Relaxed structures from a DFT study of SiMe3(NMe2) adsorbed on bare GaP(110)

They can include metastable forms and reference structures, such as a clean host or a free molecule. Learned potentials proposed many of the starting structures, and made any amorphous part.

A slab (C5Ga30H15NP30Si), relaxed in r2SCAN+rVV10 with the first 24 atoms held:
82
Lattice="11.5331 0 0 0 10.8735 0 0 0 29" pbc="T T F"
P 1.923 1.507 5
P 5.767 1.509 5
P 9.61 1.507 5
P 1.922 6.945 5.001
P 5.767 6.945 5
P 9.611 6.945 5.001
Ga 0 0.376 5.609
Ga 3.845 0.375 5.609
Ga 7.688 0.375 5.609
Ga 0 5.812 5.609
Ga 3.845 5.813 5.609
Ga 7.689 5.813 5.609
Ga 1.923 2.694 7.054
Ga 5.767 2.695 7.055
Ga 9.611 2.694 7.054
P 0 4.058 7.123
P 3.844 4.06 7.124
P 7.689 4.06 7.124
Ga 1.922 8.131 7.055
Ga 5.767 8.131 7.055
Ga 9.611 8.131 7.055
P 0 9.496 7.125
P 3.844 9.496 7.125
P 7.689 9.496 7.125
P 1.925 1.351 9.028
P 5.759 1.352 9.022
P 9.605 1.353 9.033
Ga 0.006 5.461 9.031
Ga 3.842 5.46 9.029
Ga 7.694 5.468 9.027
P 9.617 6.838 9.047
P 1.93 6.846 9.061
P 5.762 6.841 9.058
Ga 3.841 10.834 9.116
Ga 0.001 10.857 9.054
Ga 7.681 10.855 9.053
P 3.842 4.029 10.902
P 11.526 4.026 10.9
P 7.696 4.056 10.905
Ga 1.925 2.673 10.985
Ga 5.776 2.7 10.957
Ga 9.606 2.686 10.992
Ga 9.607 8.138 11.05
P 0.009 9.49 10.998
P 7.677 9.494 11
Ga 1.954 8.144 11.08
Ga 5.727 8.146 11.066
P 3.847 9.569 11.143
Ga 3.82 5.731 12.443
Ga 11.477 5.732 12.433
Ga 0.014 0.403 12.476
Ga 7.709 0.426 12.461
Ga 7.684 5.761 12.452
Ga 3.895 0.361 12.915
P 5.847 1.645 13.023
P 9.631 1.539 13.077
P 1.897 1.588 13.055
P 1.872 6.808 13.055
P 5.747 6.847 13.071
P 9.593 6.899 13.085
H 3.643 8.478 14.197
H 5.813 9.462 14.281
H 2.189 9.422 14.549
C 3.198 9.191 14.887
N 4.027 10.419 14.912
C 5.438 10.012 15.147
H 3.578 2.85 15.158
H 6.059 0.018 15.315
H 1.075 0.87 15.608
H 5.136 2.451 15.885
H 3.145 8.714 15.872
C 4.056 2.384 16.02
H 5.503 9.348 16.013
Si 3.474 0.641 16.282
C 1.628 0.528 16.483
H 1.301 10.391 16.737
H 3.788 2.962 16.91
H 1.351 1.179 17.318
C 4.249 10.842 17.847
H 5.33 0.108 17.883
H 4.036 9.783 18.007
H 3.82 0.513 18.692

A slab (C5Ga30H15NP30Si), relaxed in r2SCAN+rVV10 with the first 24 atoms held:
82
Lattice="11.5331 0 0 0 10.8735 0 0 0 29" pbc="T T F"
P 1.923 1.507 5
P 5.767 1.509 5
P 9.61 1.507 5
P 1.922 6.945 5.001
P 5.767 6.945 5
P 9.611 6.945 5.001
Ga 0 0.376 5.609
Ga 3.845 0.375 5.609
Ga 7.688 0.375 5.609
Ga 0 5.812 5.609
Ga 3.845 5.813 5.609
Ga 7.689 5.813 5.609
Ga 1.923 2.694 7.054
Ga 5.767 2.695 7.055
Ga 9.611 2.694 7.054
P 0 4.058 7.123
P 3.844 4.06 7.124
P 7.689 4.06 7.124
Ga 1.922 8.131 7.055
Ga 5.767 8.131 7.055
Ga 9.611 8.131 7.055
P 0 9.496 7.125
P 3.844 9.496 7.125
P 7.689 9.496 7.125
P 5.765 1.346 9.024
P 1.93 1.353 9.025
P 9.615 1.354 9.033
Ga 3.847 5.462 9.025
Ga 7.681 5.462 9.034
Ga 11.527 5.466 9.027
P 9.605 6.839 9.049
Ga 0.008 10.857 9.048
P 1.925 6.839 9.056
P 5.758 6.849 9.062
Ga 3.845 10.833 9.119
Ga 7.689 10.854 9.055
P 3.853 4.023 10.889
P 7.692 4.026 10.903
P 11.526 4.052 10.904
Ga 1.919 2.7 10.963
Ga 5.764 2.663 10.979
Ga 9.611 2.687 10.992
P 0.014 9.502 10.989
P 7.678 9.494 11.004
Ga 1.961 8.143 11.063
Ga 5.734 8.147 11.082
Ga 9.617 8.145 11.051
P 3.837 9.569 11.15
Ga 3.884 5.716 12.431
Ga 7.744 5.735 12.435
Ga 0.007 5.757 12.45
Ga 7.663 0.41 12.485
Ga 11.513 0.423 12.47
Ga 3.768 0.351 12.936
P 1.842 1.657 13.037
P 9.586 1.543 13.074
P 5.774 1.592 13.057
P 1.958 6.824 13.059
P 5.814 6.811 13.058
P 9.633 6.899 13.084
H 1.083 9.375 13.852
H 5.326 9.275 14.308
H 3.768 8.438 14.388
H 11.484 10.393 14.807
C 4.414 9.155 14.895
C 0.752 9.646 14.856
N 3.727 10.463 15.012
H 0.319 8.736 15.277
H 5.611 0.445 15.461
C 4.589 0.479 15.835
H 4.238 1.507 15.781
H 1.648 1.855 15.932
H 4.694 8.754 15.873
Si 2.141 10.29 15.924
C 1.686 1.057 16.674
H 4.594 0.147 16.88
H 2.572 8.039 16.9
H 0.683 0.959 17.1
C 2.438 9.049 17.29
H 2.357 1.354 17.481
H 1.548 9.038 17.925
H 3.29 9.288 17.929

A slab (C5Ga30H15NP30Si), relaxed in r2SCAN+rVV10 with the first 24 atoms held:
82
Lattice="11.5331 0 0 0 10.8735 0 0 0 29" pbc="T T F"
P 1.923 1.507 5
P 5.767 1.509 5
P 9.61 1.507 5
P 1.922 6.945 5.001
P 5.767 6.945 5
P 9.611 6.945 5.001
Ga 0 0.376 5.609
Ga 3.845 0.375 5.609
Ga 7.688 0.375 5.609
Ga 0 5.812 5.609
Ga 3.845 5.813 5.609
Ga 7.689 5.813 5.609
Ga 1.923 2.694 7.054
Ga 5.767 2.695 7.055
Ga 9.611 2.694 7.054
P 0 4.058 7.123
P 3.844 4.06 7.124
P 7.689 4.06 7.124
Ga 1.922 8.131 7.055
Ga 5.767 8.131 7.055
Ga 9.611 8.131 7.055
P 0 9.496 7.125
P 3.844 9.496 7.125
P 7.689 9.496 7.125
P 1.922 1.377 9.04
P 5.767 1.377 9.046
P 9.609 1.377 9.045
Ga 3.847 5.442 9.043
Ga 7.689 5.442 9.045
Ga 11.529 5.441 9.041
P 1.922 6.818 9.045
P 5.767 6.824 9.05
P 9.61 6.823 9.047
Ga 7.688 10.872 9.049
Ga -0.001 0 9.05
Ga 3.844 10.871 9.054
Ga 1.92 2.689 11.023
Ga 5.77 2.691 11.034
Ga 9.607 2.684 11.037
P 11.528 4.048 10.95
P 3.846 4.05 10.953
P 7.69 4.057 10.961
Ga 1.918 8.139 11.028
Ga 5.762 8.137 11.043
Ga 9.617 8.14 11.036
P 0.001 9.508 10.975
P 3.842 9.503 10.985
P 7.688 9.498 10.98
Ga 3.844 0.356 12.547
Ga 7.691 0.382 12.497
Ga 3.853 5.792 12.471
Ga 7.687 5.803 12.479
Ga 11.522 5.791 12.464
Ga 0.004 0.332 12.572
P 1.924 1.537 13.071
P 5.772 1.519 13.093
P 9.609 1.515 13.098
P 1.919 6.91 13.064
P 5.765 6.933 13.096
P 9.612 6.934 13.088
H 3.102 9.435 14.283
H 0.149 9.959 14.257
H 3.745 0.032 15.112
H 0.251 8.433 15.137
C 3.567 9.829 15.197
H 4.527 9.323 15.323
C 11.53 9.483 15.281
H 10.456 9.575 15.474
H 0.431 1.246 15.706
H 1.963 7.136 16.088
N 0.783 10.107 16.286
C 0.342 0.586 16.58
Si 2.388 9.525 16.638
H 10.822 0.58 16.884
C 2.304 7.692 16.964
H 3.297 7.313 17.217
H 0.928 1.015 17.391
H 1.632 7.47 17.796
H 3.208 0.621 17.93
C 3.028 10.437 18.133
H 3.98 9.999 18.442
H 2.339 10.363 18.977
